First-principles data

According to AK13, a strontium dopant on an yttrium site (Sr_Y) (site 1 of 2) in hexagonal GaYO₃ (space group P6₃cm, no. 185) (1 in every 6 substituted) has a total spin moment per cell of 1 μ_B and a largest local magnetic moment (spin contribution) of 0.237 μ_B. According to r²SCAN, As substituting for Se (next to 4 Mg) in Mg2HgZn2Se5 (space group I-4m2) (1 in 25) has a total spin moment per cell of 0.960 μ_B and a largest local magnetic moment (spin contribution) of 0.287 μ_B.